We ran r2SCAN+rVV10 on C4H6AgN3O5 (Pnma) and found that its E_hull is 371 meV per atom, its cohesive energy per atom is 4.44 eV per atom and its mass density is 2.60 g cm⁻³.
When CsPaB2O6 (Pmn2_1) is calculated with HSE06, the theoretical energy band gap is 5.2 eV.
We ran r2SCAN on Sr6RhPt (P-31c) and found that its EFG Vzz (Sr) is -6.36 ×10²¹ V/m², its electric field gradient asymmetry η at the strontium nucleus is 0.24, its Sr quadrupolar coupling constant CQ (absolute value) is 46.9 MHz, its maximum strontium nuclear quadrupole resonance (NQR) frequency is 7.78 MHz, its EFG Vzz (Rh) is 0.40 ×10²¹ V/m² and its electric field gradient asymmetry η at the rhodium nucleus is 0.00.
We ran r2SCAN+U on Rb2FeIF6 (I4/mmm) and found that its Fe-projected spin moment magnitude from a calculation with spin-orbit coupling is 4.01 Bohr magnetons.
We ran r2SCAN on Pd9In2Te (P4/mmm) and found that its DOS at EF with SOC is 0.47 per eV per atom.
We ran r2SCAN on Y2GeRuO8 (C2) and found that its average QTAIM atomic volume of Y is 11.9 Å³, its average QTAIM atomic volume of Ge is 7.2 Å³, its average QTAIM atomic volume of Ru is 9.8 Å³ and its average QTAIM atomic volume of O is 12.6 Å³.
When Ca5CoO6 (C2/m) is calculated with r2SCAN+U shifted to the HSE06 gap, the direct absorption onset at α = 1 μm⁻¹ is 4.64 eV, the theoretical absorption threshold measured from the band-gap energy is 0.38 eV, the direct absorption onset at α = 10 μm⁻¹ is 5.96 eV, the coefficient of direct absorption for 589 nm light is 0.00 per μm and the ideal PCE at 0.5 μm absorber thickness (direct transitions only) is 0.0 %.
When CaAg3O4 (Pm-3n) is calculated with r2SCAN, the formation enthalpy is -1.0 eV per atom.
When La2MgRh4Si3 (P-4m2) is calculated with r2SCAN, the bulk modulus B is 136 GPa.
We ran r2SCAN on CaAu11Sn (C2/m) and found that its EFG Vzz (Ca) is -0.25 ×10²¹ V/m², its electric field gradient asymmetry η at the calcium nucleus is 0.92, its Ca quadrupolar coupling constant CQ (absolute value) is 0.248 MHz, its maximum calcium nuclear quadrupole resonance (NQR) frequency is 0.048 MHz, its EFG Vzz (Sn) is -8.22 ×10²¹ V/m² and its electric field gradient asymmetry η at the tin nucleus is 0.48.
We ran r2SCAN+U on K4AgCu3F12 (I4/mmm) and found that its average QTAIM atomic volume of K is 18.5 Å³, its average QTAIM atomic volume of Ag is 14.3 Å³, its average QTAIM atomic volume of Cu is 8.5 Å³ and its average QTAIM atomic volume of F is 13.8 Å³.
We ran HSE06 on KRaLaWO6 (F-43m) and found that its theoretical smallest direct gap is 3.95 eV, its theoretical Eg (with SOC) is 3.91 eV and its theoretical direct band gap with SOC is 3.94 eV.